Compound & Functional & Density of states within about 0.2 eV of the Fermi energy [states/eV per atom] & Average Fermi velocity [10⁵ m/s] \\
\hline
WC-type MoP & PBEsol+SOC & 0.388 & 6.234 \\